First-principles data

PET-OMat-S (machine-learned potential) predicts that CdGaGeH [P3m1] has a lowest zone-center optical phonon frequency (negative if imaginary) of -154.1 cm⁻¹.
PET-OMat-S (machine-learned potential) gives Pd2CoNiO4 [P2/m] (remark: without LO-TO splitting) a highest-frequency Γ mode without LO–TO splitting of 649 cm⁻¹.
DFT (PBEsol) predicts that Hg3S2Se [P3m1] has a lowest zone-center optical phonon frequency (negative if imaginary) of 20.79 cm⁻¹.
r2SCAN meta-GGA gives InScAl2O6 [Cm] a hole eff. mass (directional harmonic avg.) of 2.214 m₀.
DFT (PBEsol) predicts that Ti7IrSi8 [Pm] (biaxial ε_∥ = +1%, (001) plane) has a DOS within ~0.4 eV of E_F of 0.493 states/eV per atom, a strain energy per atom of 2.270 meV/atom and an avg. in-plane stress (+ = tension) of 2.675 GPa.
LDA (VWN) predicts that ZrNbCN [P4/mmm] has a DOS within ~0.2 eV of E_F of 0.358 states/eV per atom and an average v_F of 7.871 10⁵ m/s.
HSE06 hybrid DFT gives Sn3S2Se4 [P-3m1] (P-3m1 order with 33% unlike pairs) a calculated band gap of 1.2 eV.
r2SCAN meta-GGA gives ScAlP2 [P3m1] (at a pressure of 4 GPa) a cell volume per atom of 22 Å³ per atom.
GW (G0W0 from PBE) predicts that ordered ZnS0.5Se0.5 [P-4m2] has a calculated smallest valence-to-conduction band gap at the same k-point of 2.291 eV.
DFT-LDA gives TiN [Fm-3m] (on the lattice of HfN) a DOS within ~0.2 eV of E_F of 0.541 states/eV per atom and an average v_F of 5.815 10⁵ m/s.
DFT (PBE) gives WP [P-6m2] a DOS within ~0.2 eV of E_F of 0.399 states/eV per atom and an average v_F of 6.578 10⁵ m/s.
MACE-MPA-0 (machine-learned potential) predicts that GaAl5N3P3 [Cm] (biaxial ε_∥ = +1%, (001) plane) has a strain energy per atom of 1.396 meV/atom and an avg. in-plane stress (+ = tension) of 1.478 GPa.